| crystal | symmetry | case | method | result |
|---|---|---|---|---|
| WSTe | Imm2 | sheet, 1 layer | HSE06+D3(BJ) | computed band gap 1.67 eV |
| Cd2Se4Sn | I-4, no. 82 | - | DD-r2SCANH | computed widest gap near the Fermi level 2.102 eV; computed gap between filled and empty levels 2.102 eV |
| 6R-CaSi2 | - | strontium incorporated on the calcium sublattice, substitution level 1/8 | OFR2 | density of states within about 0.4 eV of the Fermi level 0.165 states/eV per atom |
| La3CSb | Pm-3m | - | SOGGA | Poisson's ratio (Hill average) 0.249; longitudinal speed of sound in a polycrystal 4.275 km/s; transverse speed of sound in a polycrystal 2.472 km/s; elastic Debye temperature 274.3 K |